At the r2SCAN+rVV10 level, monoclinic Tl$_{2}$Ag$_{2}$ZrSe$_{4}$ (space group No. 12) shows an electron effective mass of 0.51 m_e.

At the r2SCAN+rVV10 level, monoclinic Pb$_{2}$CdO$_{2}$F$_{2}$ (space group No. 12) shows an electron effective mass of 0.50 m_e.

According to DFT-r2SCAN, orthorhombic Pb$_{5}$Zr$_{2}$Ti$_{3}$O$_{15}$ (PZT 40/60) (space group No. 25) has an electron effective mass of 3.00 m_e.

According to r2SCAN+rVV10, monoclinic SeS (selenium monosulfide) (space group No. 5) has an electron effective mass of 0.86 m_e.